When As in an interstitial position in rutile germania (P42/mnm) is calculated with r2SCAN (remark: the guest may have taken a host atom's site), the net atomic charge of As from Bader analysis, defect charge state +5 is 2.95 e.
When As at the Si position in zinc-blende Ge0.5Si0.5 is calculated with r2SCAN, the net atomic charge of As from Bader analysis, defect charge state +1 is -0.44 e.